Calculated properties

Compound  Space group  Functional  Result
Ga$_{2}$Al$_{4}$AsP$_{5}$  P3m1  DFT-PBEsol  elastic constant C13 43.00 GPa; elastic constant C33 166.2 GPa; elastic constant C44 40.81 GPa; Poisson's ratio (Hill average) 0.264; Vickers hardness (empirical estimate) 7.056 GPa; longitudinal speed of sound in a polycrystal 6.769 km/s
BaEu$_{4}$Y$_{4}$  I4/mmm  DFT-PBEsol  elastic constant C13 20.73 GPa; elastic constant C33 34.27 GPa; elastic constant C44 23.90 GPa; largest spin moment on one atom 7.124 μB; Poisson's ratio (Hill average) 0.257; longitudinal speed of sound in a polycrystal 2.735 km/s
Ca$_{3}$PbSe$_{4}$  P4/mmm  DFT-r2SCAN  elastic constant C13 18.46 GPa; elastic constant C33 118.3 GPa; elastic constant C44 23.93 GPa; Poisson's ratio (Hill average) 0.238; longitudinal speed of sound in a polycrystal 4.421 km/s; transverse speed of sound in a polycrystal 2.593 km/s
MnCo2Al3  P4/mmm  DFT-PBEsol  elastic constant C13 132.1 GPa; elastic constant C33 221.0 GPa; elastic constant C44 149.9 GPa; largest spin moment on one atom 1.945 μB; magnetocrystalline anisotropy (positive for an easy axis) 0.061 meV/atom; magnetocrystalline anisotropy per volume (positive for an easy axis) 0.841 MJ/m³